Simulation summary

We ran r²SCAN on an O atom (neighbours Ga at 1.86 Å (which has 4 O), Ga at 2.08 Å (4 O), In at 2.13 Å (5 O), In at 2.47 Å (6 O); 2.46 Å from the defect) at an O vacancy (charge 0; the missing O was bonded to 1 In and 2 Ga; nearest metals In at 1.8 Å, Ga at 1.8 Å, Ga at 2.7 Å, Ga at 3.0 Å and In at 3.6 Å) in amorphous In-Ga-O with In:Ga = 2:1 (remark: not checked against measurements; a learned potential made the glass; the structure isn't a minimum in HSE06; it may ionize in a larger cell; with the core hole its sign may differ) and found that its initial-state O 1s core-level shift (CLS) from the mean O binding energy in the defect-free film is 0.47 eV and its ΔEB(O 1s, initial state) with respect to the same site in the defect-free cell is 0.54 eV. When an O atom (bonded to 1 In, 1 Ga and 2 Zn; 2.50 Å from the defect) at an O vacancy with one H 3.7 Å away (charge -1; as H on metal; the missing O was bonded to 1 Ga and 3 Zn; the metals nearest to the vacant site are Ga at 1.3 Å, Ga at 1.7 Å, Zn at 2.3 Å, Zn at 3.3 Å and Zn at 3.4 Å) in amorphous InGaZnO_x (In/Ga/Zn molar ratio 1/3/6) is calculated with r²SCAN (remark: not checked against measurements; a learned potential made the glass; metals trap two of the electrons, and in HSE06 such forms are almost never as stable as charge +1; without the cell's charged background, about 0.2 eV higher per unit of positive charge; with the core hole its sign may differ), the initial-state O 1s core-level shift (CLS) from the mean O binding energy in the defect-free film is 0.16 eV and the ΔEB(O 1s, initial state) with respect to the same site in the defect-free cell is 0.01 eV. When an O atom (of a hydroxyl; neighbours Zn at 2.06 Å (which has 4 O), Zn at 2.14 Å (5 O), Zn at 2.15 Å (4 O); H at 0.976 Å; 0.98 Å from the defect) at interstitial H (charge -1; as a hydroxyl; nearest metals Zn at 2.4 Å, Zn at 2.5 Å, Zn at 2.7 Å, Zn at 2.8 Å and In at 2.8 Å) in amorphous In-Zn oxide (In:Zn = 1:5) is calculated with r²SCAN (remark: not checked against measurements; a learned potential made the glass; it may ionize in a larger cell; metals trap two of the electrons, and in HSE06 such forms are almost never as stable as charge +1; includes a lasting rearrangement of the glass; without the cell's charged background, about 0.2 eV higher per unit of positive charge; with the core hole its sign may differ), the initial-state O 1s core-level shift (CLS) from the mean O binding energy in the defect-free film is 0.84 eV and the ΔEB(O 1s, initial state) with respect to the same site in the defect-free cell is 0.84 eV. We ran r²SCAN on an O atom (neighbours Ga at 1.81 Å (which has 4 O), Ga at 1.85 Å (4 O), Ga at 1.91 Å (4 O)) in amorphous In-Ga-O with In:Ga = 1:2 (defect-free, melt-quenched sample 7) (remark: not checked against measurements; a learned potential made the glass) and found that its initial-state O 1s core-level shift (CLS) from the mean O binding energy in the defect-free film is 0.21 eV. We ran r²SCAN on an O atom (bonded to 1 Ga and 2 Zn; 3.96 Å from the defect) at an O vacancy holding one H (charge -1; as H on metal; the missing O was bonded to 1 In, 1 Ga and 2 Zn; nearest metals In at 1.7 Å, Zn at 2.1 Å, Zn at 2.2 Å, Ga at 2.6 Å and Ga at 3.5 Å) in amorphous InGaZnO_x (In/Ga/Zn molar ratio 1/1/2) (remark: not checked against measurements; a learned potential made the glass; metals trap two of the electrons, and in HSE06 such forms are almost never as stable as charge +1; without the cell's charged background, about 0.2 eV higher per unit of positive charge; with the core hole its sign may differ) and found that its initial-state O 1s core-level shift (CLS) from the mean O binding energy in the defect-free film is -0.54 eV and its ΔEB(O 1s, initial state) with respect to the same site in the defect-free cell is -0.12 eV. When an O atom (bonded to 2 In and 2 Zn; 2.65 Å from the defect) at two interstitial H from a split H2 (charge 0; as one H on metal and a hydroxyl; the metals nearest to either H are In at 1.8 Å, Zn at 2.3 Å, Zn at 2.4 Å, In at 2.8 Å and In at 2.8 Å) in amorphous In-Zn oxide (In:Zn = 5:1) is calculated with r²SCAN (remark: not checked against measurements; a learned potential made the glass; with the core hole its sign may differ), the initial-state O 1s core-level shift (CLS) from the mean O binding energy in the defect-free film is 0.37 eV and the ΔEB(O 1s, initial state) with respect to the same site in the defect-free cell is -0.14 eV. When an O atom (bonded to 3 Ga and 1 Zn; to 2 Ga and 1 Zn without the defect; 2.22 Å from the defect) at an O vacancy holding one H (charge +1; as H on metal; the missing O was bonded to 3 Ga; nearest metals Ga at 1.6 Å, Ga at 1.9 Å, Ga at 2.3 Å, Ga at 3.2 Å and Ga at 3.6 Å) in amorphous Ga-Zn-O with Ga:Zn = 5:1 is calculated with r²SCAN (remark: not checked against measurements; a learned potential made the glass; includes a lasting rearrangement of the glass; without the cell's charged background, about 0.2 eV higher per unit of positive charge; with the core hole its sign may differ), the initial-state O 1s core-level shift (CLS) from the mean O binding energy in the defect-free film is 0.17 eV and the ΔEB(O 1s, initial state) with respect to the same site in the defect-free cell is 0.60 eV. We ran r²SCAN on an O atom (neighbours In at 2.11 Å (which has 5 O), In at 2.21 Å (6 O), In at 2.36 Å (6 O), In at 2.45 Å (4 O); 3.62 Å from the defect) at an O vacancy holding one H (charge -1; as H on metal; the missing O was bonded to 1 In and 2 Ga; nearest metals Ga at 1.6 Å, In at 1.7 Å, Ga at 2.1 Å, In at 3.5 Å and In at 3.6 Å) in amorphous InGaZnO_x (In/Ga/Zn molar ratio 4/1/1) (remark: not checked against measurements; a learned potential made the glass; it may ionize in a larger cell; metals trap two of the electrons, and in HSE06 such forms are almost never as stable as charge +1; without the cell's charged background, about 0.2 eV higher per unit of positive charge; with the core hole its sign may differ) and found that its initial-state O 1s core-level shift (CLS) from the mean O binding energy in the defect-free film is -0.09 eV and its ΔEB(O 1s, initial state) with respect to the same site in the defect-free cell is -0.27 eV. When an O atom (bonded to 3 In and 1 Ga; 3.65 Å from the defect) at an O vacancy (charge +2; the missing O was bonded to 4 In; nearest metals In at 2.1 Å, In at 2.2 Å, In at 2.5 Å, In at 2.7 Å and In at 3.0 Å) in amorphous In-Ga-Zn oxide (In:Ga:Zn = 10:1:1) is calculated with r²SCAN (remark: not checked against measurements; a learned potential made the glass; includes a lasting rearrangement of the glass; without the cell's charged background, about 0.2 eV higher per unit of positive charge; with the core hole its sign may differ), the initial-state O 1s core-level shift (CLS) from the mean O binding energy in the defect-free film is 0.58 eV and the ΔEB(O 1s, initial state) with respect to the same site in the defect-free cell is 0.13 eV. We ran r²SCAN on an O atom (bonded to 3 In; 3.98 Å from the defect) at interstitial H (charge -1; as H on metal; nearest metals Zn at 1.6 Å, Zn at 1.7 Å, In at 2.9 Å, In at 2.9 Å and Zn at 3.0 Å) in amorphous InGaZnO_x (In/Ga/Zn molar ratio 1/1/4) (remark: not checked against measurements; a learned potential made the glass; usually not the lowest form at this charge; without the cell's charged background, about 0.2 eV higher per unit of positive charge; with the core hole its sign may differ) and found that its initial-state O 1s core-level shift (CLS) from the mean O binding energy in the defect-free film is -0.48 eV and its ΔEB(O 1s, initial state) with respect to the same site in the defect-free cell is -0.01 eV. We ran r²SCAN on an O atom (bonded to 1 In and 3 Zn; to 2 In and 2 Zn without the defect; 3.72 Å from the defect) at an O vacancy (charge 0; the missing O was bonded to 3 In and 1 Zn; nearest metals In at 2.2 Å, In at 2.3 Å, Zn at 2.4 Å, Zn at 3.2 Å and Zn at 3.2 Å) in amorphous InGaZnO_x (In/Ga/Zn molar ratio 2/1/3) (remark: not checked against measurements; a learned potential made the glass; it may ionize in a larger cell; includes a lasting rearrangement of the glass; with the core hole its sign may differ) and found that its initial-state O 1s core-level shift (CLS) from the mean O binding energy in the defect-free film is -0.33 eV and its ΔEB(O 1s, initial state) with respect to the same site in the defect-free cell is 0.09 eV. When an O atom (bonded to 3 Ga; 2.45 Å from the defect) at interstitial H (charge -1; as H on metal; nearest metals Ga at 1.6 Å, Ga at 1.9 Å, Ga at 2.6 Å, Ga at 2.9 Å and Ga at 3.0 Å) in amorphous In-Ga-O with In:Ga = 1:5 is calculated with r²SCAN (remark: not checked against measurements; a learned potential made the glass; usually not the lowest form at this charge; without the cell's charged background, about 0.2 eV higher per unit of positive charge; with the core hole its sign may differ), the initial-state O 1s core-level shift (CLS) from the mean O binding energy in the defect-free film is 0.05 eV and the ΔEB(O 1s, initial state) with respect to the same site in the defect-free cell is -0.10 eV.